First-principles data

* CuSb in No. 11, at 2 GPa: LDA average DOS within approximately ±0.2 eV of the Fermi level 0.409 states/eV per atom, average vF 9.608 10⁵ m/s
* ScAl3S4F4 in P3m1: HSEsol (remark: doubtful) harmonic average of the effective mass of holes over crystal directions 2.887 mₑ